MgY2 (space group I4/mmm, no. 139), ε_biax = +1.5% in the (100) plane
functional: DFT-PBEsol
theoretical E_gap: 0.0 eV

CuAsTe (space group Pbcn, no. 60)
functional: PET-OMat-S (machine-learned potential)
ΔE_f: 0.0 eV atom⁻¹

MoTlF6 (space group Fm-3m, no. 225)
functional: DFT-PBEsol
ΔE_f: -2.4 eV atom⁻¹

Ta2TiO6 (space group C2/m, no. 12), C2/m-ordered, unlike-pair fraction 67%
functional: DFT-r2SCAN
net magnetization: 0.2 μB/atom

Ti4PdCu (space group P4/mmm, no. 123), constrained to the Zr4PdCu lattice
functional: BLYP
DOS within ~0.2 eV of E_F: 0.950 states/eV per atom

CdFe3N4 (space group Pc, no. 7)
functional: MACE-MPA-0 (machine-learned potential)
remark: without LO-TO splitting
highest Γ-point phonon frequency: 457 cm-1

Co4VGe (space group Pmc21, no. 26)
functional: DFT-PBEsol
remark: doubtful: the cells may differ in a second way, such as a distortion that only some of them made, so their differences needn't come from the stated change
highest spin moment of any atom: 0.540 μ_B

InBN2 (space group P3m1, no. 156), constrained to the GaBN2 lattice
functional: DFT-PBEsol
CBM effective mass: 0.31 m₀

AuVS2 (space group R-3m, no. 166), under 5 GPa pressure
functional: DFT-PBEsol
DOS within ~0.2 eV of E_F: 0.413 states/eV per atom
mean carrier speed at the Fermi energy: 3.896 10⁵ m/s

Pt2NiCu3 (space group C2/m)
functional: TASK
theoretical E_gap: 0.0 eV

ZrNbCAs (space group P-3m1, no. 164), ε_biax = +2.4% in the (10-10) plane
functional: mTASK
DOS within ~0.4 eV of E_F: 0.338 states/eV per atom

NiPdCu4Zn6 (space group I4/mmm, no. 139)
functional: DFT-PBEsol
average volume per atom: 12 Å^3/atom